{"formula": "alpha-Al2O3", "sg": "#167", "case": "under biaxial strain of -3.6% in the (0001) plane", "xc": "optB88-vdW", "harmonic mean of the directional hole effective masses [mₑ]": 1.208, "energy difference ΔE with respect to the unstrained lattice [meV atom⁻¹]": 39.80, "average in-plane normal stress (+ tensile, − compressive) [GPa]": -21.17}
{"formula": "ScTaO4", "sg": "#115", "xc": "LDA (VWN)", "harmonic mean of the directional hole effective masses [mₑ]": 1.237}
{"formula": "AgLi3H8N4", "sg": "I-4", "case": "-3% biaxial strain in the (001) plane", "xc": "AM05", "harmonic mean of the directional hole effective masses [mₑ]": 2.463, "energy difference ΔE with respect to the unstrained lattice [meV atom⁻¹]": 2.377, "average in-plane normal stress (+ tensile, − compressive) [GPa]": -1.608}
{"formula": "ZnCdSe2", "sg": "#156", "case": "under biaxial strain of +3.6% in the (0001) plane", "xc": "r²SCAN", "harmonic mean of the directional hole effective masses [mₑ]": 0.282}
{"formula": "M'-type YTaO4", "case": "under biaxial strain of +1% in the (100) plane", "xc": "GGA-PBE", "harmonic mean of the directional hole effective masses [mₑ]": 1.947}
{"formula": "AlB5N6", "sg": "#189", "case": "uniaxial strain ∥ [1-100]: -3%", "xc": "PBE+D3", "harmonic mean of the directional hole effective masses [mₑ]": 1.091}
{"formula": "HfZr3O8", "sg": "#21", "case": "under biaxial strain of +2.25% in the (001) plane", "xc": "r²SCAN", "remark": "doubtful", "harmonic mean of the directional hole effective masses [mₑ]": 2.183}
{"formula": "Rb6BiAs", "sg": "P4/mmm", "case": "at 3 GPa", "xc": "PBE+D3(BJ)", "remark": "doubtful", "harmonic mean of the directional hole effective masses [mₑ]": 0.835}
{"formula": "Cd2SeSO8", "sg": "#38", "case": "under biaxial strain of +1.6% in the (001) plane", "xc": "GGA-PBE", "harmonic mean of the directional hole effective masses [mₑ]": 1.892, "energy difference ΔE with respect to the unstrained lattice [meV atom⁻¹]": 2.197, "average in-plane normal stress (+ tensile, − compressive) [GPa]": 1.686}
{"formula": "T2-MgAl2C2", "case": "under biaxial strain of -0.8% in the (11-20) plane", "xc": "GLLB-SC", "remark": "doubtful", "harmonic mean of the directional hole effective masses [mₑ]": 0.697}
{"formula": "GaS", "case": "sheet, at the lattice parameters of GaSe", "xc": "r²SCAN+D3(BJ)", "remark": "doubtful", "harmonic mean of the directional hole effective masses [mₑ]": 1.913}
{"formula": "Ga2PAs", "sg": "#115", "case": "+1% biaxial strain parallel to (100), zero out-of-plane strain", "xc": "PW91", "harmonic mean of the directional hole effective masses [mₑ]": 0.089, "energy difference ΔE with respect to the unstrained lattice [meV atom⁻¹]": 2.573, "average in-plane normal stress (+ tensile, − compressive) [GPa]": 1.639}
{"formula": "BaCaHf2O6", "sg": "#6", "case": "uniaxial strain ∥ [010]: +1.5%", "xc": "GGA-PBEsol", "remark": "doubtful", "harmonic mean of the directional hole effective masses [mₑ]": 1.716}
{"formula": "Sr2HfTiO6", "sg": "#38", "case": "under biaxial strain of -0.8% in the (010) plane", "xc": "GGA-PBE", "harmonic mean of the directional hole effective masses [mₑ]": 1.248}
{"formula": "cubic AlP", "case": "under biaxial strain of +1.6% in the (111) plane", "xc": "GGA-PBE", "harmonic mean of the directional hole effective masses [mₑ]": 0.346, "energy difference ΔE with respect to the unstrained lattice [meV atom⁻¹]": 5.882, "average in-plane normal stress (+ tensile, − compressive) [GPa]": 2.808}
{"formula": "PbHg4S5", "sg": "#44", "case": "under biaxial strain of -1% in the (100) plane", "xc": "PBE+D3", "harmonic mean of the directional hole effective masses [mₑ]": 1.734}
{"formula": "PbZrO2Se", "sg": "#123", "case": "external pressure of 7.5 GPa", "xc": "GGA-PBEsol", "harmonic mean of the directional hole effective masses [mₑ]": 0.157}
{"formula": "SnMgO2", "sg": "#11", "case": "under biaxial strain of -1% in the (001) plane", "xc": "PBE+D3(BJ)", "remark": "doubtful", "harmonic mean of the directional hole effective masses [mₑ]": 1.284}
{"formula": "YScAl2N4", "sg": "#25", "case": "-2.25% biaxial strain parallel to (100), zero out-of-plane strain", "xc": "GGA-PBE", "harmonic mean of the directional hole effective masses [mₑ]": 0.478, "energy difference ΔE with respect to the unstrained lattice [meV atom⁻¹]": 18.44, "average in-plane normal stress (+ tensile, − compressive) [GPa]": -12.38}
{"formula": "α-quartz SiO2", "sg": "#152", "case": "+2.4% biaxial strain parallel to (0001), zero out-of-plane strain", "xc": "r²SCAN", "remark": "doubtful", "harmonic mean of the directional hole effective masses [mₑ]": 3.553}
{"formula": "rhombohedral perovskite BiAlO3", "case": "-3% biaxial strain parallel to (0001), zero out-of-plane strain", "xc": "RPBE", "harmonic mean of the directional hole effective masses [mₑ]": 1.579}
{"formula": "SnS2", "case": "sheet, ε_biax = +4.5% in plane", "xc": "DFT-LDA", "remark": "doubtful", "harmonic mean of the directional hole effective masses [mₑ]": 1.752}
{"formula": "La2SO6", "sg": "#15", "case": "under biaxial strain of +0.8% in the (010) plane", "xc": "GGA-PBE", "harmonic mean of the directional hole effective masses [mₑ]": 3.024, "energy difference ΔE with respect to the unstrained lattice [meV atom⁻¹]": 0.657, "average in-plane normal stress (+ tensile, − compressive) [GPa]": 1.170}
{"formula": "MgPbSSe", "sg": "#160", "case": "under biaxial strain of -0.8% in the (11-20) plane", "xc": "GGA-PBE", "harmonic mean of the directional hole effective masses [mₑ]": 0.293, "energy difference ΔE with respect to the unstrained lattice [meV atom⁻¹]": 1.012, "average in-plane normal stress (+ tensile, − compressive) [GPa]": -0.828}
{"formula": "W3MoO12", "sg": "P4", "xc": "RPBE", "remark": "doubtful", "harmonic mean of the directional hole effective masses [mₑ]": 1.853}
{"formula": "ZrTiGe4O12", "sg": "#5", "case": "[001], [010] shear strain component = +2.4%", "xc": "GGA-PBE", "remark": "doubtful", "harmonic mean of the directional hole effective masses [mₑ]": 2.570}
{"formula": "WMoS2Se2", "sg": "#8", "case": "uniaxial strain ∥ [001]: +1.2%", "xc": "GGA-PBE", "harmonic mean of the directional hole effective masses [mₑ]": 0.720}
{"formula": "HfZrO4", "sg": "R-3m", "case": "at 3 GPa", "xc": "GGA-PBEsol", "harmonic mean of the directional hole effective masses [mₑ]": 0.702}
{"formula": "ZnSnSi2O7", "sg": "#5", "xc": "r²SCAN", "harmonic mean of the directional hole effective masses [mₑ]": 1.790}
{"formula": "GeC7", "sg": "#215", "xc": "GFN1-xTB (tight binding)", "harmonic mean of the directional hole effective masses [mₑ]": 0.467}
{"formula": "orthorhombic SrSnO3", "sg": "#62", "case": "uniaxial strain ∥ [010]: +2%", "xc": "revPBE+D3(BJ)", "harmonic mean of the directional hole effective masses [mₑ]": 2.286}
{"formula": "Ca2ZnO3", "sg": "#187", "xc": "GGA-PBEsol", "harmonic mean of the directional hole effective masses [mₑ]": 1.883}